Computed values

Formula	Space group	System	Theory	Remark	Result
3C-SiC	F-43m	potassium substituting for carbon, q = +3, defect density 1×10²⁰ cm⁻³, RTA at 300 K, without phonon-carrier scattering	HSE06 (partly with r2SCAN force constants) + T-matrix and Boltzmann transport	the same calculation in r2SCAN missed its lab check on dopants that give free carriers; the defect's scattering is probably a little low; may not be converged in the phonon mesh; from a small supercell, whose images affect the defect strongly	cut-off frequency below which phonon modes account for 50% of the lattice heat conduction 2.1 THz; phonon mean free path at 50% cumulative thermal conductivity 1600 nm
amorphous Al2O3 film surface with an areal OH density of 7.2/nm²	-	reaction O-H* + butanal → O-(butanal·H)*, 1.11 nm² supercell	optB88-vdW//r2SCAN+rVV10	r2SCAN+rVV10 missed its lab check on barriers; one patch of a glass that a learned potential made; other bonds change too; the slab has a lower form	ΔE_TS (vs. separated reactants) -0.15 eV
hexagonal TaB2	-	-	r2SCAN + spin-orbit coupling	not checked against measurements; the phonons aren't converged	λ_e-ph 1.16; λ_tr (∥ a) 1.08; transport EPC constant λ_tr (c axis) 1.15; logarithmically averaged phonon energy ħω_log 18.3 meV
W adatom on free-standing 1H-phase MoS2 monolayer under 4% biaxial tension with a top-face and a bottom-face S vacancy placed as close as possible	-	as adsorbed	r2SCAN+rVV10	-	W Bader charge 0.32 e; site-projected moment of W (Hirshfeld scheme) 0.00 μB; total magnetic moment 0 μB; minimum W–Mo distance 2.40 Å; minimum W–S distance 2.65 Å